Calculated properties

According to r2SCAN shifted to the HSE06 gap, LaSF (P63/mmc) has a lowest photon energy with direct absorption coefficient α_dir ≥ 1 μm⁻¹ of 4.21 eV, a theoretical absorption onset relative to the band gap of 0.29 eV, a lowest photon energy with direct absorption coefficient α_dir ≥ 10 μm⁻¹ of 4.28 eV, a linear absorption coefficient (direct transitions, 589 nm) of 0.00 per μm and an ideal solar conversion efficiency of a 0.5 micron thick PV cell without phonon-assisted absorption of 0.0 %.
At the r2SCAN shifted to the HSE06 gap level, CaGaO(BO3) (Ccc2) shows a refractive index at 589 nm for light polarized along a of 1.63, a refractive index n along [010] at λ = 589 nm of 1.63 and an index of refraction along c at a wavelength of 589 nm of 1.66.
According to DFT-r2SCAN, Ho2Ni3B6 (Cmmm) has an intensity reflection coefficient at 450 nm of 48 %, an intensity reflection coefficient at 550 nm of 51 %, an intensity reflection coefficient at 633 nm of 58 % and an intensity reflection coefficient at 650 nm of 59 %.
At the r2SCAN+U level, InV(PO4)2 (C2/m) shows a magnitude of e²qQ/h at the V site of 10.4 MHz, a highest pure quadrupole resonance frequency of vanadium of 2.20 MHz, a Vzz(P) of -1.39 ×10²¹ V/m² and a η of the EFG at P of 0.64.
According to DFT-r2SCAN, Ca2Zn5Ge3 (P-4m2) has a mean atomic volume of 19.3 Å3/atom.
At the r2SCAN+rVV10 level, PbIBr (Pnma) shows a me* along b of 0.31 m0, an electron mass parallel to the a-axis of 0.60 m0 and an electron effective mass along [001] of 0.62 m0.
At the r2SCAN+U shifted to the HSE06 gap level, RbNiPO4 (R-3) shows a n(0) of 1.64, a high-frequency dielectric constant of 2.68, a n at 589 nm of 1.65, a birefringence in the long-wavelength limit of 0.007, a double refraction for 589 nm light of 0.008 and an Abbe number (νd) of 57.
According to DFT-r2SCAN, NaLaHgF6 (P3) has a ⟨V_Bader⟩(Na) of 8.5 Å³, a ⟨V_Bader⟩(La) of 16.7 Å³, a ⟨V_Bader⟩(Hg) of 16.4 Å³ and a ⟨V_Bader⟩(F) of 13.3 Å³.
According to DFT-r2SCAN, Fe8Co2Rh (C2/m) has a 3d orbital population per Fe atom (occupied states) of 6.7, a DOS-weighted average of E − EF over occupied Fe 3d states of -2.66 eV, a 3d orbital population per Co atom (occupied states) of 7.7, a DOS-weighted average of E − EF over occupied Co 3d states of -2.80 eV, a 4d orbital population per Rh atom (occupied states) of 8.4 and a DOS-weighted average of E − EF over occupied Rh 4d states of -3.15 eV.
According to r2SCAN+rVV10, InNp2Cl8 (C2/m) has a Np–Cl nearest-neighbor distance of 2.78 angstrom and an In–Cl nearest-neighbor distance of 3.13 angstrom.
According to DFT-r2SCAN, ScIr2Al (Fm-3m) has a theoretical electronic band gap Eg with SOC included of 0.00 eV.
According to r2SCAN+rVV10, Na2TlPuBr6 (R3) has a theoretical minimum direct band gap of 1.10 eV and a theoretical electronic band gap Eg with SOC included of 0.95 eV.
According to r2SCAN+rVV10, Mg2RhBi5 (Cmcm) has a Rh–Bi nearest-neighbor distance of 2.71 angstrom, a Mg–Rh nearest-neighbor distance of 2.78 angstrom and a nearest-neighbour spacing d(Bi–Bi) of 3.08 angstrom.
At the DFT-r2SCAN level, SrGa2Ge2 (P-3m1) shows an intensity reflection coefficient at 450 nm of 56 %, an intensity reflection coefficient at 550 nm of 46 %, an intensity reflection coefficient at 633 nm of 47 % and an intensity reflection coefficient at 650 nm of 47 %.
According to DFT-r2SCAN, Mn2NiPt6 (Fmmm) has a mean atomic volume of 14.5 Å3/atom.
According to DFT-r2SCAN, Sr2Cu6P5 (I4/mmm) has a worst-axis ρ0λ of 40.3 ×10⁻¹⁶ Ω m².
At the DFT-r2SCAN level, Mg2CrTaN4 (P2/m) shows a me* along b of 0.26 m0, an electron effective mass along [101] of 0.48 m0 and an electron m* at 2° relative to [10−1] of 9.6 m0.
According to r2SCAN+rVV10, CaZnSb2 (Pnma) has a N(EF) including spin-orbit coupling of 0.07 per eV per atom.
At the DFT-r2SCAN level, MgMn3Rh3P4 (P-6m2) shows a shear modulus of elasticity of 72.8 GPa, an elastic modulus (E) of 186 GPa, a Poisson's ratio (μ) of 0.28, a volumetric mass density of 6.80 g/cc, a B of 141 GPa and a universal elastic anisotropy (AU) of 0.13.
At the DFT-r2SCAN level, Hf3Mn2Rh (P4/mmm) shows a logarithmic derivative of the magnetic moment with respect to volume of 7.01 and a B of 172 GPa.
According to r2SCAN+U, Bi2Cu(SeO3)4 (P2_1/c) has a magnetization of 0.040 T.
At the DFT-r2SCAN level, Pt2AgAu4 (P1) shows a N(EF) of 0.36 per eV per atom.
According to DFT-r2SCAN, NbMnPd6 (P4/mmm) has a magnetization of 0.45 T and a degree of spin polarisation at the Fermi energy of 18 %.
At the DFT-r2SCAN level, LaSi5 (C2/m) shows a bulk modulus B of 61 GPa.